Simulation summary

HSE06 gives Rh4Sc2SnZn (space group R-3m, rhombohedral) a formation energy of -1.11 eV/atom. SG4 gives MoS3SeSn (space group C2/m, monoclinic) a density of states within about 0.4 eV of the Fermi energy of 0.495 states/eV per atom. DSH gives Ag2C2N2OS (space group Pm, monoclinic) a computed band-gap energy of 4.31 eV. PBEsol predicts that Au2C3In2 (space group R3m, rhombohedral) has a formation energy of 1.36 eV/atom. DSH gives UBi2O6 (space group P-3m1) (+0.5% biaxial strain in the (0001) plane) a computed band-gap energy of 3.33 eV. PBEsol gives BaSn (space group R-3m, rhombohedral) (remark: doubtful) a density of states within about 0.2 eV of the Fermi energy of 0.816 states/eV per atom, a mean Fermi speed of 5.356 10⁵ m/s and a ΔE (vs. P63/mmc phase) of 181.0 meV per atom. r²SCAN predicts that PbSSe3Zn3 (space group Pmm2, orthorhombic) ([010] axis strained uniaxially by +1%) has a volume of 25.2 Å^3/atom. LDA predicts that C12H16Cl2CuN4O8 (space group P-1, triclinic) (remark: doubtful: it includes the strain energy of another functional's geometry) has a formation energy of -0.27 eV/atom. GLLB-SC predicts that As2SO2 (space group C2) (+4.5% biaxial strain in the (001) plane, other dimensions held) has a harmonic mean of the directional hole effective masses of 1.418 m_e. PBEsol gives cubic double perovskite strontium aluminum tantalate ([110] axis strained uniaxially by -1%) a 50th-percentile optical transition energy of 8.978 eV, an energy relative to the unstrained structure of 1.140 meV per atom and an applied uniaxial stress (σ > 0 for tension) of -2.950 GPa. PBEsol gives Fe7Pt (space group I4/mmm, tetragonal) a S-wave velocity of the polycrystalline material of 2.936 km s⁻¹ and a Debye temperature from elastic constants of 428.9 K. PBEsol predicts that In2Ni4SbSn (space group Pm, monoclinic) has a computed band-gap energy of 0.00 eV. r2SCAN+D3(BJ)+SOC gives C10H24Cu2N4O8 (space group P-1, triclinic) (at a pressure of 4 GPa) (remark: not the ground state) a computed band-gap energy of 1.15 eV. EAM (force field) gives Ag3Au2 (space group I4/mmm, tetragonal) a Debye temperature from elastic constants of 201.9 K. rSCAN predicts that GeHf2Se8Zr (space group Cmmm, orthorhombic) has a density of states within about 0.4 eV of the Fermi energy of 0.380 states/eV per atom. PET-MAD-S 1.6 (machine-learned potential) predicts that Nb4Pt5Pd (space group P4/mmm) has a frequency of the lowest Γ-point optical mode (negative values denote imaginary frequencies) of 41.29 cm⁻¹. RS-DDH gives Ga2Mg2O5 (space group P6_3/mmc, hexagonal) (at the lattice parameters of Mg2In2O5) an onset energy of strong light absorption (abs. coeff. 10/μm) of 3.906 eV, a reflectance at 589 nm of 9.305 %, a n at 589 nm of 1.878, an extinction coefficient at 589 nm of 0.000, a n at 193 nm of 1.929 and an extinction coefficient at 193 nm of 0.434. PBEsol predicts that InCuO (space group Cmme) has a computed band-gap energy of 0.00 eV. HSE06+D3(BJ) predicts that BrClFH3Pb (space group Pnma, orthorhombic) has a computed direct band gap of 4.017 eV and a harmonic mean of the directional hole effective masses of 2.480 m_e. LDA gives C16H4F6P2Se2 (space group P-1) a computed band-gap energy of 1.45 eV. MACE-MPA-0 (machine-learned potential) gives C2Li2MgO6 (space group R-3, rhombohedral) a formation energy of -2.11 eV/atom. HSE06+D3 predicts that C2HCl5 (space group P2_1/c, monoclinic) has a volume of 22.3 Å^3/atom. EV93 gives MnNi2Al (space group P4/mmm) a density of states within about 0.2 eV of the Fermi energy of 0.398 states/eV per atom, a mean Fermi speed of 4.655 10⁵ m/s, a spin polarization near EF of -24.19 % and a largest on-site spin moment of 3.383 Bohr magnetons. HSE06 gives Mo4NbNi (space group Cmmm, orthorhombic) a formation energy of 0.21 eV/atom. LDA predicts that As4HfPd4Zr2 (space group Pm, monoclinic) has a volume of 17.3 Å^3/atom. PBEsol gives C2Ge2Nb3Ti (space group P3m1, trigonal) a frequency of the lowest Γ-point optical mode (negative values denote imaginary frequencies) of 99.04 cm⁻¹. HSE06 predicts that CoFeGa2Hf2Ir2 (space group P-4m2, tetragonal) has a S-wave velocity of the polycrystalline material of 2.679 km s⁻¹ and a Debye temperature from elastic constants of 362.1 K. HLE17 predicts that C3H6N8 (space group P-1) (at 1 GPa) has a computed direct band gap of 4.360 eV. SevenNet-0 (machine-learned potential) predicts that CuNiRu4Ta2 (space group P4/mmm, tetragonal) (remark: without LO-TO splitting) has a highest phonon wavenumber at q = 0 (without LO–TO splitting) of 220 cm⁻¹. PBEsol gives AsIn2P (space group R-3m, rhombohedral) a bulk modulus K of 55 GPa. PBEsol predicts that SrLaFeSnO6 (space group Pc) (remark: not the ground state) has a formation energy of -2.35 eV/atom. PBEsol predicts that Cu5MgS5Se (space group P3m1, trigonal) (+1.5% (0001) biaxial strain, out-of-plane dimension fixed) has a density of states within about 0.4 eV of the Fermi energy of 0.682 states/eV per atom, an energy relative to the unstrained structure of 4.458 meV per atom and an average in-plane stress (tensile positive) of 2.679 GPa.